Simulation summary

Al₈CoNiRh₆ (space group I4/mmm) ((001) in-plane biaxial strain of +1.5%) was studied in PBEsol, where its DOS near EF (about ±0.4 eV) equals 0.382 states/eV per atom, its energy difference ΔE with respect to the unstrained lattice equals 6.119 meV/atom and its avg. in-plane stress (+ = tension) equals 5.137 GPa.

Al₁₂CoNi (space group P1̄) (+2.4% axial strain along [001] at fixed cross-section) was studied in HSE06, where its DOS near EF (about ±0.4 eV) equals 0.301 states/eV per atom.

As₄Pd₄Y₃ (space group Immm) (cell parameters taken from Y₃Co₄As₄) was studied in HISS, where its DOS near EF (about ±0.4 eV) equals 0.257 states/eV per atom.

AlMnSn (space group P4/nmm) (AFM ↑↑↓↓) was studied in HSE06, where its DOS near EF (about ±0.4 eV) equals 0.298 states/eV per atom and its maximum site-projected spin moment equals 3.531 μB.

PdPt2Ni8 (space group C2/m) was studied in r²SCAN, where its DOS near EF (about ±0.4 eV) equals 1.103 states/eV per atom, its spin polarization P close to the Fermi level equals -72.87 % and its maximum site-projected spin moment equals 0.903 μB.

Co6NiTa2Si2 (space group P3m1) was studied in BEEF-vdW, where its DOS near EF (about ±0.4 eV) equals 0.968 states/eV per atom.

Within HSE06+D3(BJ), FeNb₂S₆ (space group Cm) (Cm atomic arrangement with 56% mixed pairs) is found to have a DOS near EF (about ±0.4 eV) of 0.146 states/eV per atom, a spin polarization P close to the Fermi level of -20.36 % and a maximum site-projected spin moment of 2.026 μB.

Within HISS, As₄Au₄Y₃ (space group Immm) is found to have a DOS near EF (about ±0.4 eV) of 0.298 states/eV per atom.

Cr₃GaSe₈Ti (space group R3m) (ferromagnetic alignment) was studied in LDA, where its DOS near EF (about ±0.4 eV) equals 0.310 states/eV per atom, its spin polarization P close to the Fermi level equals 65.02 % and its maximum site-projected spin moment equals 2.592 μB.

Within AM05, Ru₄Si₆Y (space group I4̄2m) (-1.5% [110] uniaxial strain) is found to have a DOS near EF (about ±0.4 eV) of 0.366 states/eV per atom.

Within optB88-vdW, Ti2PtSiGe (space group I4/m) is found to have a DOS near EF (about ±0.4 eV) of 0.686 states/eV per atom.

Within r2SCAN-L, AlMn₂Si (space group I4/mmm) (alternating spin-up and spin-down (100) planes) is found to have a DOS near EF (about ±0.4 eV) of 0.644 states/eV per atom and a maximum site-projected spin moment of 2.377 μB.

Within BEEF-vdW, Be₂Hg₅Te₇ (space group R3̄m) (remark: doubtful) is found to have a DOS near EF (about ±0.4 eV) of 0.495 states/eV per atom.

Within LDA, Re₃S₅TaTe₃ (space group Pm) is found to have a DOS near EF (about ±0.4 eV) of 0.258 states/eV per atom.

Within PBEsol+SOC, FePt3 (space group P4/mmm) is found to have a DOS near EF (about ±0.4 eV) of 0.972 states/eV per atom, a maximum site-projected spin moment of 3.194 μB and a largest orbital moment magnitude on any atom of 0.037 μB. In experiments on FePt3 (Cu3Au type, Pm-3m), the ordered moment is 3.3 μB (for Fe, 0 K, saturation moment).

Within r²SCAN, CrN₄TiZr₂ (space group Imma) is found to have a DOS near EF (about ±0.4 eV) of 0.389 states/eV per atom, a spin polarization P close to the Fermi level of 5.29 % and a maximum site-projected spin moment of 2.533 μB.